{"compound": "TiSi(010) surface", "space_group": "Cmmm", "system": "8.2 Å thin film", "method": "GGA-PBEsol", "surface energy per unit area [J/m^2]": 1.39}
{"compound": "CoNiGeSi", "space_group": "Pmc21", "system": "(010) surface, 11.8 Å film", "method": "GGA-PBEsol", "remark": "doubtful: it includes the strain energy of another functional's geometry", "surface energy per unit area [J/m^2]": 2.16}
{"compound": "GaAl2As3(100) surface", "space_group": "Imm2", "system": "4.1 Å thin film", "method": "PBE+D3(BJ)", "remark": "doubtful: it includes the strain energy of another functional's geometry", "surface energy per unit area [J/m^2]": 0.75}
{"compound": "ordered Ge0.5Si0.5O2(110) surface", "space_group": "C2221", "system": "15.2 Å thin film", "method": "GGA-PBE", "surface energy per unit area [J/m^2]": 0.90}
{"compound": "MoIr", "space_group": "R-3m", "system": "(10-10) surface, 3.9 Å film", "method": "revPBE", "remark": "doubtful: it includes the strain energy of another functional's geometry", "surface energy per unit area [J/m^2]": 2.78}
{"compound": "ZnSe(110) surface", "system": "12.0 Å thin film", "measured": "surface energy 0.6 J/m² ((110) face, fracture energy, fracture experiments)", "method": "BLYP+D3(BJ)", "surface energy per unit area [J/m^2]": 0.75}
{"compound": "MgSi(010) surface", "space_group": "P-1", "system": "5.8 Å thin film", "method": "GGA-PBEsol", "surface energy per unit area [J/m^2]": 0.79}
{"compound": "TiIn(11-20) surface", "space_group": "P-6m2", "system": "7.7 Å thin film", "method": "GGA-PBEsol", "remark": "doubtful: it includes the strain energy of another functional's geometry", "surface energy per unit area [J/m^2]": 1.15}